Computed values

Pb2ScSbO6 [No. 15], (10-1) facet
functional: r2SCAN
surface energy: 0.9 J/m²

Rb2Tl4O7 [No. 162], (20-21) facet
functional: r²SCAN+rVV10
remark: perhaps lowered by a distortion
surface energy: 0.8 J/m²

MnFe3 [No. 223], (100) facet
functional: r2SCAN
surface energy: 2.5 J/m²

Hf6NiSn2 [P-62m], (11-21) surface, no spin
functional: r2SCAN
surface energy: 1.8 J/m²

SrPd2Sn4 [No. 63], (010) facet
functional: r²SCAN+rVV10
surface energy: 1.1 J/m²

CrMoF6 [R-3], (11-20) surface
functional: r²SCAN+U
surface energy: 1.2 J/m²

Tm2In3 [No. 83], (310) facet
functional: r2SCAN
surface energy: 1.0 J/m²

Ca3Cu4Si4 [No. 71], (411) facet
functional: r2SCAN
surface energy: 1.0 J/m²

SbTe2Se6 [No. 12], (20-1) facet
functional: r²SCAN+rVV10
surface energy: 0.2 J/m²

Ta2O5 [No. 59], (110) facet
functional: r2SCAN
surface energy: 0.8 J/m²

Mg2HgSe3 [Cc], (13-3) surface
functional: r²SCAN+rVV10
surface energy: 0.5 J/m²

Sc3ZrO [No. 160], (10-14) facet
functional: r2SCAN
surface energy: 1.4 J/m²

beta-Ca2SiO4 [P21/c], (10-1) surface
functional: r2SCAN
surface energy: 1.0 J/m²

ZnTiN2 [No. 156], (10-12) facet
functional: r2SCAN
surface energy: 1.4 J/m²

Hf3Al2 [No. 136], (100) facet
functional: r2SCAN
surface energy: 2.0 J/m²

HfZr4N [No. 15], (71-1) facet
functional: r2SCAN
surface energy: 2.0 J/m²